Computed values

Task: estimate the HISS result for substitutional N at the O site in amorphous InGaZnO4 (oxygen site, original nearest neighbors: Ga 2.02 Å, In 2.11 Å, In 2.16 Å, In 2.29 Å) (remark: a learned potential made the glass; not checked against measurements, and a related check on crystals missed; one site in one model).
Answer: reaction energy Er for occupying the vacant O site from ½N2 (charge state going from 0 to -1, electron chemical potential at the CBM, negative if downhill) -0.42 eV and reaction energy Er for occupying the vacant O site from ½N2 (charge state going from +2 to -1, electron chemical potential at the CBM, negative if downhill) -0.20 eV